Computed values

HSE12s gives RbTlCuAuI4 (C2) (-0.5% uniaxial strain along [100]) a lowest Γ-point phonon frequency excluding acoustic modes (imaginary reported as negative) of 19.63 cm^-1.